Computed values

compound & space group & case & method & remark & vibrational energy ħω of H in the fixed host (lowest of three modes) [meV] & vibrational energy ħω of H in the fixed host (middle of three modes) [meV] & vibrational energy ħω of H in the fixed host (highest of three modes) [meV] \\
\hline
hexagonal Ti5Si3 & P63/mcm & H(i) center, H at its preferred site, with 6 Ti in its coordination shell & r2SCAN meta-GGA & - & 86 & 87 & 87 \\
hexagonal Ta5N6 & P63/mcm & H bound to the Ta vacancy, most stable of the nonequivalent Ta vacancy sites, H neighboring 1 N & r2SCAN meta-GGA & the real crystal is probably full of vacancies, unlike this ideal one & 88 & 124 & 376 \\